SiC (space group P63mc), recoiling C atom, 4H polytype, on one of the polytype's inequivalent sites, bonded to 4 Si, 192-atom cell at 0 K, kicked along [0.01 0.04 -0.05 1], 69° from pointing at a bonded neighbour, on a line that passes 0.1 Å from the Si atom 3.1 Å ahead, one trajectory after a recoil of 67.5 eV by r²SCAN (remark: not checked against measurements) => stored defect energy after relaxation 5.96 eV
gas-phase protonolysis TS for W(OH)2Cl3 + H2O → W(OH)3Cl2 + HCl, on the S = 1/2 spin surface by ωB97X-D3(BJ) => W-Cl distance (breaking bond) 2.76 Å, bond order (Mayer) of the W–Cl bond undergoing cleavage 0.38, H-O distance (breaking bond) 1.46 Å, bond order (Mayer) of the H–O bond undergoing cleavage 0.21, r(W–O) for the bond being formed 1.99 Å, forming-bond W-O Mayer BO 0.86
Cu4La5As4O4Cl2 (space group I4/mmm), r2SCAN-relaxed structure by LAK => a-axis ρ₀λ figure of merit in the constant-mean-free-path approximation 39.7 ×10⁻¹⁶ Ω m², (ρ₀λ)_c, constant mean free path 3.31e+06 ×10⁻¹⁶ Ω m², resistivity-mean free path product ρλ in the constant-λ approximation (from the orientationally averaged conductivity) 59.5 ×10⁻¹⁶ Ω m²
a-In–Ga–Zn–O with cation ratio In:Ga:Zn = 3:1:1, Zn atom (neighbours O at 1.90, 1.91 and 1.94 Å; nearest metal In at 2.97 Å; 3.68 Å from the defect) at interstitial H (charge +1; as a hydroxyl; nearest metals Ga at 2.4 Å, In at 2.6 Å, In at 2.7 Å, Zn at 2.8 Å and In at 3.0 Å) by HSE06 ΔSCF on r2SCAN geometries (remark: not checked against measurements; a learned potential made the glass; without the cell's charged background, about 0.2 eV higher per unit of positive charge) => Zn 2p BE shift vs. mean Zn BE of the defect-free film 0.52 eV
V_O–S complex near the a-Al2O3/β-Ga2O3(-201) interface, 1.1 Å deep in a-Al2O3, measured from interface 1 by r²SCAN (remark: one site in one model; a metastable level in HSE06; the passivant doesn't stay bonded at the defect; includes a wider rearrangement of the stack; the same calculation in HSE06 missed its lab check) => E(+4/+3) − E_V(β-Ga2O3) 1.59 eV
the gas-phase abstraction Rh(MeCp)(chd) + F → Rh(cyclo[C(CH2)CHCHCHCH])(chd) + HF, chd: 1,3-cyclohexadiene by transition-state theory with Eckart tunneling on PW6B95-D3(BJ)//ωB97X-D3(BJ) (remark: not checked against measurements; in ωB97M-V at 300 °C it's limited by collisions, so only an upper bound; overstated, as the saddle lies below the reactants) => log₁₀[k_∞(100 °C)/(cm³ molec⁻¹ s⁻¹)] -9.3, log₁₀[k_∞(200 °C)/(cm³ molec⁻¹ s⁻¹)] -9.2, log₁₀[k_∞(300 °C)/(cm³ molec⁻¹ s⁻¹)] -9.2, log₁₀[k_∞(400 °C)/(cm³ molec⁻¹ s⁻¹)] -9.2
GeSe2 with an amorphous structure, reaction Se-Se + CH3OH → Se-OCH3 + H-Se of one molecule with one Se-Se bond, averaged over 3 representative bonds by r2SCAN+rVV10 (remark: this method missed its lab check on reaction energies; a learned potential made the glass; at some sites it includes a lasting rearrangement of the glass) => ΔE_rxn (vs. free molecule + empty glass, negative = favourable) 1.11 eV
reaction Ru(cymene)(tmm)* + O* → Ru(cyclo[C(C(CH3)2)CHCHC(CH3)CHCH])(tmm)* + OH* on Ru(0001) precovered with 5.0 O per nm², 1.59 nm² cell, cymene: p-cymene, tmm: trimethylenemethane by optB88-vdW//rev-vdW-DF2 (remark: the same calculation in rev-vdW-DF2 missed its lab check on clean surfaces' barriers; the clean surface's cell may differ in width; the clean surface's value is doubtful) => transition-state destabilisation relative to the clean surface, both energies referenced to the gas (positive = less stable) 0.62 eV
MoSi2 (space group I4/mmm), molybdenum-site bismuth by optB86b-vdW on r2SCAN geometries (remark: not checked against measurements; may not be converged with the cell's size) => solution energy of Bi relative to bulk Bi and bulk Mo 7.57 eV
magnesium-doped ZrO2, antipolar orthorhombic phase (Pbca), 6.25% of cation sites doped, 3.12% of oxygen sites vacant as compensation, in-plane lattice fixed to the polar phase's (001) plane at +2% biaxial strain, most stable orientation of this phase, one Zr30Mg2O62 special quasirandom structure by r²SCAN (remark: not checked against measurements) => relative energy with respect to the ferroelectric Pca2_1 film -11.1 meV per formula unit
a-In–Ga–Zn–O with cation ratio In:Ga:Zn = 4:2:3, O atom (bonded to 3 In and 1 Zn; 3.39 Å from the defect) at interstitial H (charge +1; as a hydroxyl; nearest metals In at 2.6 Å, In at 2.7 Å, In at 2.8 Å, In at 2.9 Å and Ga at 3.1 Å) by r²SCAN (remark: not checked against measurements; a learned potential made the glass; without the cell's charged background, about 0.2 eV higher per unit of positive charge; with the core hole its sign may differ) => initial-state O 1s binding energy relative to the average for oxygen in the defect-free film 0.41 eV, defect-induced initial-state shift in the O 1s binding energy of the same atom 0.11 eV
ligand exchange Hf(N(CH3)2)4 + SiH2Cl2 → Hf(N(CH3)2)3Cl + SiH2ClN(CH3)2 in the gas phase by r2SCAN-D4//ωB97X-D3(BJ) (remark: not checked against measurements) => ΔH_rxn at 298 K -96.9 kJ/mol
monoclinic HfO2 (space group P21/c), Ti on Hf's site next to interstitial N, net spin 1 μB at charge -2 and 0 μB at charge -3, in a metastable form at charge -2 by HSE06 + one-dimensional multiphonon theory (remark: one charge is never the lowest (negative U); the same atoms are lower as another defect; such values missed their lab check badly, and real capture can be far faster) => σ_n (direct multiphonon, 300 K, q = -2) 2e-23 cm², σ_n (direct multiphonon, 450 K, q = -2) 3.7e-22 cm², C_n (300 K, direct multiphonon capture, defect charge q = -2 before capture) 1.8e-16 cm³/s, E_σ for electron capture near 300 K, initial charge state q = -2 0.18 eV
the gas-phase oxidative addition Rh(C2H4)2(acac) + HF → RhH(C2H4)2(acac)F, acac: acetylacetonate by PW6B95-D3(BJ)//ωB97X-D3(BJ) (remark: the same calculation in ωB97M-V missed its lab check on transition metals' reaction enthalpies) => ΔH_rxn at 298 K 68.3 kJ/mol
amorphous Al2O3 between Mo(110) electrodes with 6.2 more O per nm², O atom (bonded to 3 Al at 1.76 to 1.94 Å; 2.7 Å from the defect's centre; 3.6 Å into the amorphous Al2O3 from the electrode's outer plane) at interstitial Cl (2.2 Å into the amorphous Al2O3 from the electrode's outer plane) in a stack by LAK ΔSCF on r2SCAN geometries (remark: atoms' shifts narrowly missed their lab check; one small model of the interface; the stack has a lower, rebuilt form; includes a wider rearrangement of the stack; the oxide's binding energies are probably too high) => Fermi-level-referenced O 1s binding energy (calibrated with one measured line) 531.37 eV
hexagonal La2O3 (space group P-3m1), vacancy of O next to interstitial H, charge -3, spin 1, on the O site with 4 La at a mean 2.39 Å, about C3v symmetry, nucleus: La with 1 H at 2.29 Å and 6 O at 2.39 to 3.01 Å, with the most spin, mean of 3 alike by HSE06 (remark: hardly checked against measurements for such a metal; not fully relaxed; the orbital term is left out, and may be large; the isotropic part lacks core polarization) => smallest-magnitude principal value of the ¹³⁹La hyperfine tensor 48.4 MHz, principal ¹³⁹La hyperfine coupling of second-largest magnitude 64.1 MHz, eigenvalue of the ¹³⁹La hyperfine interaction tensor with the largest absolute value 65.4 MHz
α-cristobalite SiO2(101) slab bearing 4.9 single silanols (≡Si-OH) per square nanometer of surface, band of the Si-O stretch of OH bonded to Si (the lower in wavenumber of 2 such; one mode per cell) at the reacting site after the step O-Ru(EtCp)* + N2H4 → O-Ru(NHNH2)* + EtCpH (earlier: Ru(EtCp)(dmpd) binds at O-H and loses dmpd as Hdmpd; dmpd = 2,4-dimethylpentadienyl), 1.6 nm² per periodic cell by PBEsol (remark: not checked against measurements; the product may have lower forms) => infrared intensity per cell for polarization perpendicular to the surface 33 km/mol
pristine (110) surface of rutile GeO2, ordered monolayer of the thiol C18H38S (R-SH → RS* + H*, R = octadecyl, H* on a surface anion), 3.74 molecules per square nanometre, with 2 in the computational cell by rev-vdW-DF2 (remark: this kind of calculation missed its lab check; sensitive to the slab's thickness; such changes were mostly too negative) => Φ_coated − Φ_uncoated (step in E_vac at zero band bending) -1.83 eV
Re-doped InGaZnO4 (R3m, 11.1% of In sites substituted, 1.4×10²¹ cm⁻³), crystalline, separate Ga and Zn layers, periodic dopants (q = 0), undoped r2SCAN cell, w/o SOC by HSE06 on r2SCAN geometries (remark: not checked against measurements) => calculated average majority-spin Re d-level energy in the gap above the valence-band edge 1.05 eV, calculated E_d,min − E_V for the majority-spin Re d level in the gap 0.91 eV, calculated top of the majority-spin Re d level in the gap above the valence band edge 1.13 eV, occupation of the in-gap Re d level in the majority-spin channel 100 %, rhenium share of the majority-spin Re d band in the band gap 65 %
ordered Hf0.5Zr0.5O2 (space group Pc), aluminum–silicon defect pair (Al_Hf–Si_Hf), polar orthorhombic phase, Hf and Zr in alternate (001) planes, charge -1, C1 symmetry, local vibrational mode: the highest of 3 by r²SCAN (remark: its lab check passed, but had no case like this) => harmonic vibrational frequency 913 cm^-1, wavenumber ν̃ in the harmonic approximation (Si-30 replacing Si-28 on the defect's Si site) 902 cm^-1, ¹⁸O-labelled mode wavenumber in the harmonic approximation (label replacing one ¹⁶O at 1.64 Å from the Si of the defect) 901 cm^-1
amorphous InZnO_x (In/Zn = 1/2), O atom (bonded to 1 In and 4 Zn; 3.12 Å from the defect) at interstitial H (charge -1; as H on metal; nearest metals Zn at 1.6 Å, Zn at 1.7 Å, In at 2.8 Å, Zn at 2.8 Å and Zn at 3.3 Å) by LAK on r2SCAN geometries (remark: such values missed their lab check; a learned potential made the glass; usually not the lowest form at this charge) => ¹⁷O NMR quadrupolar coupling parameter C_Q 2.58 MHz
h-BN, magnesium–nitrogen defect pair (Mg_B–N_B), experimental lattice constants, q = +1 by r²SCAN => N Bader charge (one atom, 3.0 Å from the defect center) -2.27 e, N Bader charge (one atom, 3.1 Å from the defect center) -1.24 e, B Bader charge averaged over 2 atoms located 3.1 Å from the center of the defect 2.22 e, B Bader charge (one atom, 3.4 Å from the defect center) 2.22 e, B Bader charge averaged over 2 atoms located 3.7 Å from the center of the defect 2.21 e, B Bader charge (one atom, 4.2 Å from the defect center) 2.22 e
a-In–Ga–Zn–O with cation ratio In:Ga:Zn = 1:2:1, O atom (bonded to 2 Ga and 1 Zn; 3.31 Å from the defect) at an O vacancy (charge 0; the missing O was bonded to 1 In and 2 Ga; nearest metals Ga at 1.4 Å, Ga at 1.5 Å, In at 3.3 Å, In at 3.4 Å and Ga at 3.5 Å) by LAK on r2SCAN geometries (remark: such values missed their lab check; a learned potential made the glass; includes a lasting rearrangement of the glass) => ¹⁷O NMR quadrupolar coupling parameter C_Q 3.84 MHz
GaN, calcium–zinc defect pair (Ca_Ga–Zn_Ga), most stable configuration of each charge state by HSE06 (remark: the pair may not be bound; its two charges lie on unlike sites or axes; not checked against measurements) => ε(-/2-) − E_v 1.38 eV, pressure coefficient of the (-1/-2) charge transition level with respect to the valence band edge 7 meV/GPa, pressure derivative of the (-1/-2) level depth below the conduction-band minimum 32 meV/GPa
gas-phase oxidative addition of HCl to Ru(CH2CHCH2)2 to form RuH(CH2CHCH2)2Cl by ωB97X-D3(BJ) (remark: a species has a lower, rearranged form) => 298 K reaction entropy at 1 bar -146.0 J/(mol K), zero-point energy correction to the reaction enthalpy 17.2 kJ/mol
the aqueous cleavage of the Si-O bond of Si(NH2)2(OH)-OSiH3 (a cluster model of silicon oxynitride) by water (helped by H3PO4), 3 further explicit waters, etchant at 1 mol/L, associative path by ωB97M-V/SMD//B3LYP-D4 (remark: this method missed its lab check) => ΔG(INT4) vs. separated reactants (adduct, 25 °C) -61.1 kJ/mol
a-HfO2-coated a-In3GaZn2O8, Hf atom (bonded to 7 O at 2.05 to 2.63 Å; 3.5 Å from the defect's centre; 2.4 Å into the amorphous HfO2 from the interface) at an O vacancy (charge +2; 0.4 Å into the amorphous HfO2 from the interface) in a stack by HSE06 (remark: one small model of the interface; includes a wider rearrangement of the stack; atoms move off their sites) => IAO partial charge on Hf in the ground state 1.62 e
amorphous In-Ga-Zn oxide (In:Ga:Zn = 2:1:3), O atom (bonded to 1 In, 2 Ga and 1 Zn; 3.32 Å from the defect) at two interstitial H from a split H2 (charge 0; as one H on metal and a hydroxyl; the metals nearest to either H are Zn at 1.7 Å, Zn at 1.8 Å, Zn at 2.2 Å, In at 2.6 Å and In at 2.8 Å) by LAK on r2SCAN geometries (remark: such values missed their lab check; a learned potential made the glass) => ¹⁷O NMR quadrupolar coupling parameter C_Q 3.48 MHz
F–Si(100)(2×1) with one Si–F bond per dimer atom, surface Si atom (bonded to F, and to 2 F and N of the adsorbate; 0.4 Å below the adsorbate-free surface's top heavy atom) beside reacted NF3 (split into N (on Si) and 3 × F (on Si)), adsorbed at a surface density of 0.85 × 10¹⁴ per cm² by r2SCAN on r2SCAN+rVV10 geometries (remark: other products may be lower) => ground-state partial charge on Si from Bader analysis 3.21 e, Bader charge on core-ionised Si, counting the hole's positive charge 3.42 e
a-In–Ga–Zn–O with cation ratio In:Ga:Zn = 1:1:4, O atom (bonded to 4 Zn; 3.89 Å from the defect) at interstitial H (charge -1; as H on metal; nearest metals Zn at 1.8 Å, Ga at 1.8 Å, Zn at 2.2 Å, Zn at 2.5 Å and Zn at 2.7 Å) by LAK on r2SCAN geometries (remark: such values missed their lab check; a learned potential made the glass; usually not the lowest form at this charge) => ¹⁷O NMR quadrupolar coupling parameter C_Q 2.33 MHz
interstitial H near the interface of SiO2 on relaxed Si0.75Ge0.25(001), 0.2 Å from interface 1 inside Si0.75Ge0.25, charge-dependent bonding: 2 Si at +1, 1 Si at -1 by HSE06 (remark: one site in one model; its depth differs with its charge; this method missed its lab check) => disproportionation energy U_eff for 2 D^q → D^(q+1) + D^(q−1), q = 0 -0.44 eV
aqueous cleavage of the Si-C bond of Si(OH)3-C2H5 (a cluster model of a low-k film, as made or after a plasma) by HF2⁻, 3 additional explicit water molecules, 1 M etchant, associative mechanism by DLPNO-CCSD(T)/CBS//B3LYP-D4 plus ωB97M-V/SMD solvation (remark: this method missed its lab check; the change with temperature is unreliable) => per-bond log10 TST rate (rate in s⁻¹) for 1 M etchant at T = 80 °C -12.7